## Cr$_3$Rh$_3$SiP$_2$ in P$\bar{6}$2m, No. 189
PBE results
total magnetic moment per atom: 0.00 μ_B/atom